Simulation summary

## hydroxylated α-Al₂O₃(0001) (15.3 bridging OH/nm²), C atom (in C4H10AlO3; bonded to 3 H and C) of the adsorbed product of the step O-AlEt2* + O3 → O-AlEt(CH2CH2-OOOH)* (earlier: AlEt3 monomer binds at O-H and loses Et as C2H6), adsorbate coverage of 0.73 per nm²
PBEsol ΔSCF on r2SCAN+rVV10 geometries results
remark: its lab check passed, but had no case like this; the product may have lower forms
core-level C 1s binding energy (from the vacuum level of the adsorbate-free surface, calibrated to one measured line): 288.59 eV

## bare Mo(110) surface, C atom (bonded to H, 2 C and Ru, and to Mo of the surface) of intact adsorbed RuCp2, adsorbate coverage of 0.89 per nm²
RPBE ΔSCF on r2SCAN+rVV10 geometries results
remark: its lab check passed, but had no case like this; partly dissociated, with a bond stretched by over 18%
core-level C 1s binding energy (from the Fermi level, calibrated to one measured line): 284.41 eV

## bare Cu(100) surface, C atom (in C5O5W; bonded to O and W) of reacted W(CO)6 (split into C5O5W (on Cu) and CO (on Cu)), adsorbate coverage of 0.99 per nm²
PBEsol ΔSCF on r2SCAN+rVV10 geometries results
remark: its lab check passed, but had no case like this; other products may be lower; a charge-transfer final state, so the main line may lie higher
core-level C 1s binding energy (from the Fermi level, calibrated to one measured line): 286.14 eV

## Si(100)-(2×1) with one OH and one H coadsorbed on each dimer in a non-alternating arrangement along the row, C atom (in a molecule with no bond to the surface; bonded to H and 2 C; one of 4 alike) of intact adsorbed benzotriazole, adsorbate coverage of 0.85 per nm²
HSE06 ΔSCF on r2SCAN+rVV10 geometries results
remark: its lab check passed, but had no case like this; the surface is metastable, as it has a lower form
core-level C 1s binding energy (from the vacuum level of the adsorbate-free surface, calibrated to one measured line): 290.05 eV

## clean Ge(100)-p(2×2) with buckled dimers, C atom (bonded to 3 H and C; one of 2 alike) of intact adsorbed Ru(EtCp)2, adsorbate coverage of 0.78 per nm²
PBEsol ΔSCF on r2SCAN+rVV10 geometries results
remark: its lab check passed, but had no case like this; partly dissociated, with a bond stretched by over 18%
core-level C 1s binding energy (from the vacuum level of the adsorbate-free surface, calibrated to one measured line): 289.88 eV

## surface-hydroxylated m-ZrO₂(-111) (4.5 OH_br/nm²), C atom (in CH3AlCl; bonded to 3 H and Al) of the adsorbed product of the step O-H* + AlMe2Cl → O-AlMeCl* + CH4, adsorbate coverage of 0.75 per nm²
r2SCAN ΔSCF on r2SCAN+rVV10 geometries results
remark: its lab check passed, but had no case like this; the product may have lower forms
core-level C 1s binding energy (from the vacuum level of the adsorbate-free surface, calibrated to one measured line): 288.20 eV

## fluorinated anatase TiO₂(101) surface holding 5.2 bridging and 5.2 terminal F per nm², C atom (bonded to 3 H and C; one of 2 alike) of intact adsorbed iPrOH, adsorbate coverage of 0.86 per nm²
HSE06 ΔSCF on r2SCAN+rVV10 geometries results
remark: its lab check passed, but had no case like this
core-level C 1s binding energy (from the vacuum level of the adsorbate-free surface, calibrated to one measured line): 291.12 eV

## bare hexagonal La₂O₃(0001) surface, C atom (in CHO2; bonded to H and 2 O) of reacted HCOOH (split into CHO2 (on La) and H (on O)), adsorbate coverage of 0.83 per nm²
r2SCAN ΔSCF on r2SCAN+rVV10 geometries results
remark: its lab check passed, but had no case like this; other products may be lower; a little less sure, as it converged slowly
core-level C 1s binding energy (from the vacuum level of the adsorbate-free surface, calibrated to one measured line): 293.03 eV

## pristine (10-10)-oriented slab of wurtzite-phase ZnO, C atom (in C4H10AlO; bonded to 3 H and Al) of the adsorbed product of the step AlMe2(OiPr) → AlMe(OiPr)* + Me*, adsorbate coverage of 0.75 per nm²
HSE06 ΔSCF on r2SCAN+rVV10 geometries results
remark: its lab check passed, but had no case like this; the product may have lower forms
core-level C 1s binding energy (from the vacuum level of the adsorbate-free surface, calibrated to one measured line): 288.70 eV

## clean TiN(100) slab, C atom (in C2H6N; bonded to 3 H and N; C-N 1.46 Å; one of 3 alike) of the adsorbed product of the step Hf(NMe2)3* → Hf(NMe2)2* + NMe2* (earlier: Hf(NMe2)4 dissociates at its bond to NMe2), adsorbate coverage of 0.86 per nm²
r2SCAN ΔSCF on r2SCAN+rVV10 geometries results
remark: its lab check passed, but had no case like this; the program warned about the relaxation's electronic state; the product may have lower forms
core-level C 1s binding energy (from the Fermi level, calibrated to one measured line): 285.83 eV

## monoclinic HfO₂(-111) fluorinated to 18.3 F atoms/nm², C atom (bonded to 3 H and N; one of 2 alike) of intact adsorbed HNMe2, adsorbate coverage of 0.76 per nm²
r2SCAN ΔSCF on r2SCAN+rVV10 geometries results
remark: its lab check passed, but had no case like this; the surface is metastable, as it has a lower form; a bond of the surface opens
core-level C 1s binding energy (from the vacuum level of the adsorbate-free surface, calibrated to one measured line): 291.62 eV

## bare Pt(111) surface, C atom (in C12H9Co2O6; bonded to O and Co, and to Pt of the surface; one of 4 alike) of reacted dicobalt hexacarbonyl tert-butylacetylene (split into C12H9Co2O6 (on Pt) and H (on Pt)), adsorbate coverage of 0.94 per nm²
PBEsol ΔSCF on r2SCAN+rVV10 geometries results
remark: its lab check passed, but had no case like this; other products may be lower
core-level C 1s binding energy (from the Fermi level, calibrated to one measured line): 285.77 eV